First-principles data

Q: What does DFT (r2SCAN) give for Sc4CoAl3 (space group P4/mmm)?
A: The shear modulus is 49.6 GPa, the E-modulus is 125 GPa, the Poisson's ratio (μ) is 0.26, the crystal density is 3.61 g/cm^3, the hydrostatic bulk modulus is 84.6 GPa and the universal anisotropy index A^U is 3.8.